{"compound": "amorphous HfO2 with 6.7 OH per nm²", "system": "O atom (in CO2; bonded to C; accepting an H bond from O) of reacted CO2 (turned into CHO3 (with OH from the slab, on Hf)), coverage 0.84 per nm²", "method": "r2SCAN+rVV10", "remark": "one small patch, and a learned potential made the glass; other products may be lower", "bond length O-C [Å]": 1.23, "hydrogen-bond length from H to its acceptor (accepted from O) [Å]": 1.56, "height above the adsorbate-free surface's top heavy atom [Å]": -0.2}
{"compound": "am-SiO₂ with a surface OH concentration of 4.1 per nm²", "system": "O atom (in a molecule with no bond to the surface; bonded to C; one of 2 alike) of intact adsorbed RuCpEt(CO)2, coverage 0.69 per nm²", "method": "r2SCAN+rVV10", "remark": "one small patch, and a learned potential made the glass; the surface is metastable, as it has a lower form", "bond length O-C [Å]": 1.15, "height above the adsorbate-free surface's top heavy atom [Å]": -2.9}
{"compound": "Si(100)-(2×1), with one Cl on each dimer atom", "system": "O atom (in C4H12HfO4; bonded to C and Hf; one of 2 alike) of reacted Hf(OMe)4 (turned into C4H12Cl2HfO4 (with Cl2 from the slab, on Si)), coverage 0.85 per nm²", "method": "r2SCAN+rVV10", "remark": "other products may be lower", "bond length O-C [Å]": 1.40, "bond length O-Hf [Å]": 1.91, "height above the adsorbate-free surface's top heavy atom [Å]": 2.0}
{"compound": "adsorbate-free Rh(111)", "system": "O atom (in CO; bonded to C) of reacted COS (split into CO (on Rh) and S (on Rh)), coverage 1.01 per nm²", "method": "r2SCAN+rVV10", "remark": "other products may be lower", "bond length O-C [Å]": 1.18, "height above the adsorbate-free surface's top heavy atom [Å]": 2.6}
{"compound": "amorphous Si3N4 with 4.3 NH2 and 4.3 NH per nm²", "system": "O atom (in C2H4O; bonded to C, and to Si of the surface) of reacted MeCHO (inserted into a surface Si-N bond), coverage 0.86 per nm²", "method": "r2SCAN+rVV10", "remark": "one small patch, and a learned potential made the glass; the surface is metastable, as it has a lower form; other products may be lower", "bond length O-C [Å]": 1.44, "bond length O-Si (to the surface) [Å]": 1.67, "height above the adsorbate-free surface's top heavy atom [Å]": -0.6}
{"compound": "4H-SiC", "space_group": "P63mc", "system": "interstitial O, 4H polytype, charge 0, Cs symmetry", "method": "HSE06 at r2SCAN's lattice", "bond length O-C (at the defect) [Å]": 1.401}
{"compound": "clean (100) surface of TiN", "system": "O atom (in C5H9O2; bonded to C, and to Ti of the surface; one of 2 alike) of reacted tBuCOOH (split into C5H9O2 (on Ti) and H (on Ti)), coverage 0.86 per nm²", "method": "r2SCAN+rVV10", "remark": "other products may be lower", "bond length O-C [Å]": 1.27, "bond length O-Ti (to the surface) [Å]": 2.06, "height above the adsorbate-free surface's top heavy atom [Å]": 2.0}
{"compound": "Ru(0001), with a quarter layer of O in hcp hollows (2×2)", "system": "O atom (bonded to C; one of 3 alike) of intact adsorbed W(CO)6, coverage 0.99 per nm²", "method": "r2SCAN+rVV10", "remark": "at best metastable, as a reacted form is lower", "bond length O-C [Å]": 1.14, "height above the adsorbate-free surface's top heavy atom [Å]": 3.3}
{"compound": "bare Mo(110)", "system": "O atom (bonded to C, and to 2 Mo of the surface) of intact adsorbed CF3COOH, coverage 0.89 per nm²", "method": "r2SCAN+rVV10", "bond length O-C [Å]": 1.41, "shortest bond length O-Mo (to the surface) [Å]": 2.15, "longest bond length O-Mo (to the surface) [Å]": 2.17, "height above the adsorbate-free surface's top heavy atom [Å]": 1.6}
{"compound": "clean (110) surface of RuAl", "system": "O atom (bonded to C; one of 3 alike) of intact adsorbed Mo(CO)6, coverage 1.00 per nm²", "method": "r2SCAN+rVV10", "remark": "at best metastable, as a reacted form is lower", "bond length O-C [Å]": 1.14, "height above the adsorbate-free surface's top heavy atom [Å]": 4.6}
{"compound": "alpha-Al₂O₃", "system": "C_Al-Oᵢ, charge -1, C1 symmetry", "method": "HSE06 at r2SCAN's lattice", "bond length O-C (the shortest at the defect) [Å]": 1.157}
{"compound": "adsorbate-free Cu(111)", "system": "O atom (in CO; bonded to C) of reacted tricarbonyl(1,3-cyclohexadiene)ruthenium (split into C8H8O2Ru (on Cu) and CO (on Cu)), coverage 1.14 per nm²", "method": "r2SCAN+rVV10", "remark": "other products may be lower", "bond length O-C [Å]": 1.17, "height above the adsorbate-free surface's top heavy atom [Å]": 2.6}
{"compound": "clean (110) surface of NiAl", "system": "O atom (bonded to C, and to Al of the surface; one of 2 alike) of intact adsorbed CO2, coverage 1.08 per nm²", "method": "r2SCAN+rVV10", "remark": "at best metastable, as a reacted form is lower", "bond length O-C [Å]": 1.30, "bond length O-Al (to the surface) [Å]": 1.87, "height above the adsorbate-free surface's top heavy atom [Å]": 1.8}